According to r2SCAN+U, the (010) surface plane of double perovskite Ca2CoTeO6 (terminated by O over O) has an occupied surface-state level above the bulk VBM of 0.13 eV and a mean in-plane tensile surface stress of 0.0 N/m.

According to r²SCAN, the (001) surface of BaSO4 (space group Pnma) (ending in O over O and Ba) has an occupied surface-state level above the bulk VBM of 0.31 eV, a depth of empty surface states below the conduction band minimum of 0.52 eV and a mean in-plane tensile surface stress of 0.8 N/m.

According to r²SCAN, the (10-10) surface plane of trigonal In2TeO6 (space group P321, #150) (terminated by 2 O over O) has an occupied surface-state level above the bulk VBM of 1.07 eV and a mean in-plane tensile surface stress of 1.4 N/m.

At the r²SCAN level, the (01-12) surface of LaAlH6 (space group R-3m) (ending in H over 2 H) shows an occupied surface-state level above the bulk VBM of 0.52 eV and a mean in-plane tensile surface stress of 1.4 N/m.

According to r²SCAN, the (001) surface plane of orthorhombic WO3 (space group P212121, #19) (terminated by O over WO2) has an occupied surface-state level above the bulk VBM of 0.19 eV, a depth of empty surface states below the conduction band minimum of 0.71 eV and a mean in-plane tensile surface stress of 1.4 N/m.

At the r2SCAN+U level, the (10-12) surface of CsFe3(SeO3)2F6 (space group P-3m1) (ending in F over O) shows an occupied surface-state level above the bulk VBM of 0.79 eV, a depth of empty surface states below the conduction band minimum of 0.13 eV and a mean in-plane tensile surface stress of 0.5 N/m.

According to r²SCAN, the (100) surface of MgSO4 (space group Pnma) (ending in half a plane of Mg over 3 O) has an occupied surface-state level above the bulk VBM of 0.25 eV, a depth of empty surface states below the conduction band minimum of 0.31 eV and a mean in-plane tensile surface stress of -1.5 N/m.

According to r²SCAN, the (100) surface plane of mullite-type Bi2Ga4O9 (terminated by Bi over GaO) has an occupied surface-state level above the bulk VBM of 0.58 eV and a mean in-plane tensile surface stress of -0.3 N/m.

At the r2SCAN+U level, the (001) surface plane of monoclinic CoNbO4 (space group C2/m, #12) (terminated by 2 O over Co) shows an occupied surface-state level above the bulk VBM of 0.78 eV and a mean in-plane tensile surface stress of 3.7 N/m.

According to r²SCAN, the (11-20) surface plane of alpha-GaF3 (terminated by a half-occupied layer of F over a half-occupied layer of F and F) has an occupied surface-state level above the bulk VBM of 1.84 eV and a mean in-plane tensile surface stress of 0.0 N/m.

According to r²SCAN, the (010) surface plane of orthorhombic LaScO3 (terminated by a half-occupied layer of LaO over O) has an occupied surface-state level above the bulk VBM of 0.23 eV, a depth of empty surface states below the conduction band minimum of 0.85 eV and a mean in-plane tensile surface stress of 0.1 N/m.

According to r²SCAN, the (130) surface plane of orthorhombic Sr2MnZrS5 (space group Cmc21, #36) (terminated by 2 S over S) has an occupied surface-state level above the bulk VBM of 0.46 eV and a mean in-plane tensile surface stress of 0.0 N/m.

According to r²SCAN, the (10-11) surface of YF3 (space group P-3c1) (ending in 2 F over F) has an occupied surface-state level above the bulk VBM of 1.48 eV, a depth of empty surface states below the conduction band minimum of 0.21 eV and a mean in-plane tensile surface stress of 1.3 N/m.

According to r2SCAN+U, the (11-1) surface plane of monoclinic SrCrF6 (space group C2/m, #12) (terminated by 2 F over SrCrF2) has an occupied surface-state level above the bulk VBM of 0.15 eV and a mean in-plane tensile surface stress of 1.3 N/m.

At the r²SCAN level, the (100) surface plane of pyrite-type SnO2 (space group Pa-3, #205) (terminated by O over Sn) shows an occupied surface-state level above the bulk VBM of 0.73 eV and a mean in-plane tensile surface stress of 1.2 N/m.

According to r2SCAN+rVV10, the (010) surface of Ba2Sb3 (space group P21/c) (ending in Sb over Sb (out of BaSb), Ba (out of BaSb) and Sb) has an occupied surface-state level above the bulk VBM of 0.28 eV and a mean in-plane tensile surface stress of 0.8 N/m.